DFT results

Nb<sub>2</sub>FeNiS<sub>2</sub> in Pm / DFT (PBEsol) (remark: doubtful: it includes the strain energy of another functional's geometry) / formation energy -0.52 eV per atom
Pb<sub>2</sub>SnTiO<sub>6</sub> in I4mm / AM05 / formation energy -1.87 eV per atom
BaMgF<sub>2</sub>Cl<sub>2</sub> in Cm / DFT (PBE) / formation energy -2.96 eV per atom
HfSi<sub>3</sub>O<sub>8</sub> in R3m / DFT (PBE) (remark: doubtful: it includes the strain energy of another functional's geometry) / formation energy -2.76 eV per atom
GaScN2 in P3m1 / PET-OMAD-S (machine-learned potential) / formation energy -1.14 eV per atom
RuPtPdNi in Pmmm / vdW-DF-cx / formation energy 0.14 eV per atom
In<sub>5</sub>Ga<sub>3</sub>Se<sub>5</sub>S<sub>3</sub> in Pm / r2SCAN+D3(BJ) / formation energy -0.68 eV per atom
Sr2AgInO4 in P4/mmm / r2SCAN meta-GGA (remark: doubtful: it includes the strain energy of another functional's geometry) / formation energy -1.99 eV per atom